{"formula": "TiPdNi2Si4", "sg": "Pm", "xc": "LDA", "shortest bond length from Ti to its first coordination sphere [Å]": 2.494, "maximum distance from Ti to its first-shell neighbors [Å]": 2.954}
{"formula": "TiAu2", "sg": "I4/mmm", "case": "+1.6% (001) biaxial strain", "xc": "PBEsol", "remark": "doubtful", "shortest bond length from Ti to its first coordination sphere [Å]": 2.792, "maximum distance from Ti to its first-shell neighbors [Å]": 2.817}
{"formula": "HfTi2NiSi4", "sg": "Pm", "xc": "PBEsol", "shortest bond length from Ti to its first coordination sphere [Å]": 2.585, "maximum distance from Ti to its first-shell neighbors [Å]": 2.785}
{"formula": "TiPdSi2", "sg": "P2_1/m", "xc": "PBEsol", "shortest bond length from Ti to its first coordination sphere [Å]": 2.554, "maximum distance from Ti to its first-shell neighbors [Å]": 2.737}
{"formula": "CrTiCN", "sg": "Cm", "xc": "PBEsol", "shortest bond length from Ti to its first coordination sphere [Å]": 2.083, "maximum distance from Ti to its first-shell neighbors [Å]": 2.111}